- ZnMoF$_{6}$ in C2/m, 2D form, 1-layer slab: r2SCAN+rVV10 IP 6.58 eV
- ZrNb2C2 in Immm, (100) surface, 4.8 Å film: HSEsol theoretical band-gap energy 0.00 eV
- Zn$_{3}$In in Cmcm, (0 0 1) face, 8.4 Å thick film: HSE12 N(E) within ~0.2 eV of E$_{F}$ 0.240 states/eV per atom
- Sc$_{6}$Cu$_{5}$Zn in Cmmm, W-for-Sc substitution (next to 7 Cu, 6 Sc and 1 Zn), 1 out of 18: DFT-PBEsol substitution energy E$_{sub}$ 2.20 eV
- Y$_{2}$Rh$_{3}$Si in P6$_{3}$/mmc, (10$\bar{1}$0) face, 4.7 Å thick film: r2SCAN+SOC work function 3.26 eV
- Al$_{4}$InGaP$_{4}$As$_{2}$ in Cm: LAK (remark: doubtful: it includes the strain energy of another functional's geometry) formation energy referenced to the Cm phases of In$_{5}$GaP$_{4}$As$_{2}$ and Al$_{5}$GaP$_{4}$As$_{2}$ 6.734 meV per atom
- PdSe$_{6}$Br$_{2}$ in P$\bar{1}$, Cl-for-Br substitution, 1 out of 6: MACE-MPA-0+D3(BJ) (machine-learned potential) substitution energy E$_{sub}$ -0.08 eV
- Sc$_{2}$Sb$_{2}$S$_{3}$Se$_{3}$ in R3m, N-for-S substitution (site 1 of 3), 1 out of 12: r2SCAN+D3(BJ) (remark: doubtful) substitution energy E$_{sub}$ 2.66 eV
- AgGa3Al in P63mc, (10-10) surface, 5.1 Å film: DFT-PBEsol work function 4.24 eV
- Ta$_{2}$V$_{2}$N$_{3}$ in Fmmm: DFT-PBEsol V/N 10.6 Å³ per atom
- Cu$_{4}$ZnHgGe$_{2}$S$_{2}$Se$_{6}$ in Cm: WC theoretical band-gap energy 0.00 eV
- Ba$_{4}$Mg$_{4}$Ag$_{4}$Al$_{3}$Ga in R3m: DFT-r2SCAN V/N 29.2 Å³ per atom
- CdHgSe$_{2}$ in P3m1, neutral missing Hg atom (site 2 of 3), 36-atom cell, μ$_{i}$ = μ$_{i}$(pure element): DFT-PBEsol formation energy 2.31 eV
- LaRh$_{2}$SbAs in P4/nmm, (1 0 0) face, 8.8 Å thick film: PET-OMat-S (machine-learned potential) surface formation energy 0.94 J/m²
- Pd$_{3}$Ag in P6$_{3}$/mmc, (0001) face, 6.9 Å thick film: DFT-r2SCAN work function 5.10 eV
- Ca2Pt3PdSi4 in C222, neutral Pd-on-Ca antisite, 30-atom cell, from the pure elements: r2SCAN+SOC (remark: doubtful: it includes the strain energy of another functional's geometry) formation energy 2.82 eV